Calculated properties

am-InGaZnO4, O atom (bonded to 1 Ga and 3 Zn; 2.74 Å from the defect) at an O vacancy (charge +2; the missing O was bonded to 1 In, 1 Ga and 1 Zn; nearest metals In at 2.1 Å, Zn at 2.2 Å, Ga at 2.4 Å, Zn at 2.9 Å and Zn at 3.0 Å) | LAK on r²SCAN geometries (remark: such values missed their lab check; a learned potential made the glass) | electric quadrupole coupling constant C_Q of the O-17 nucleus -3.04 MHz
(101) surface of α-cristobalite SiO2 with a single-silanol density of 4.9 nm⁻², N atom (in C12H31MoN4; bonded to C and Mo) of the adsorbed product of the step O-H* + Mo(NtBu)2(NMe2)2 → O-Mo(NtBu)(NHtBu)(NMe2)2*, at a coverage of 0.61/nm² | HSE06 ΔSCF on r²SCAN+rVV10 geometries (remark: not checked against measurements; the product may have lower forms) | core-level N 1s binding-energy shift (relative to N bonded to C and Mo in gaseous Mo(NtBu)2(NMe2)2) 1.36 eV